{"formula": "VSn2S3Se3", "sg": "R3", "case": "biaxially strained by -1.2% in the (0001) plane", "xc": "rVV10", "lowest optical phonon frequency at Γ (imaginary shown as negative) [cm^-1]": 47.44}